Within r2SCAN meta-GGA, BaAg6Sb2 (P4/mmm) is found to have a worst-axis ρ0λ of 24.2 ×10⁻¹⁶ Ω m².
SrPd3Au9 (C2/m) was studied in r2SCAN meta-GGA, where its worst-axis ρ0λ equals 19.7 ×10⁻¹⁶ Ω m².
Within r2SCAN meta-GGA, BaMg4Ag4 (I4/m) is found to have a worst-axis ρ0λ of 18.8 ×10⁻¹⁶ Ω m².
Within r²SCAN+rVV10, Sr4Se3 (R-3m) is found to have a worst-axis ρ0λ of 517 ×10⁻¹⁶ Ω m².
Within r2SCAN meta-GGA, CoGeON (P4/mmm) is found to have a worst-axis ρ0λ of 44.8 ×10⁻¹⁶ Ω m².
Ba2RhPd3Sb4 (P-4m2) was studied in r2SCAN meta-GGA, where its worst-axis ρ0λ equals 109 ×10⁻¹⁶ Ω m².
Within r2SCAN meta-GGA, Sr2MgCu3Ge4 (P-4m2) is found to have a worst-axis ρ0λ of 29.7 ×10⁻¹⁶ Ω m².
Ti9Zn2Ga (P4/mmm) was studied in r2SCAN meta-GGA, where its worst-axis ρ0λ equals 19.3 ×10⁻¹⁶ Ω m².
Within r2SCAN meta-GGA, Sc2PtZn2 (Cmmm) is found to have a worst-axis ρ0λ of 24.5 ×10⁻¹⁶ Ω m².
Within r2SCAN meta-GGA, CoNiPd2 (P-1) is found to have a worst-axis ρ0λ of 12.5 ×10⁻¹⁶ Ω m² and a spin polarisation of the current of 55 %.
Within r²SCAN+rVV10, K2TlCeS4 (P2/m) is found to have a worst-axis ρ0λ of 396 ×10⁻¹⁶ Ω m² and a spin polarisation of the current of -21 %.
Within r2SCAN meta-GGA, Y4Co3Ga16 (P4/mmm) is found to have a worst-axis ρ0λ of 106 ×10⁻¹⁶ Ω m².